formula & case & method & remark & Bader charge of O (ground state) [e] & Bader charge of O (with the core hole, counting its charge) [e] \\
\hline
amorphous InGaZnO4 surface with OH at an areal density of 6.9 nm⁻² & surface O atom (bonded to Ga and In; accepting an H bond from N; 1.2 Å below the adsorbate-free surface's top heavy atom) beside reacted ZrCp(NMe2)3 (turned into C11H24N3Zr (with H from the slab, on Ga and O)), surface coverage 0.86 nm⁻² & r2SCAN on r2SCAN+rVV10 geometries & one small patch, and a learned potential made the glass; the surface is metastable, as it has a lower form; other products may be lower & -1.27 & -0.77 \\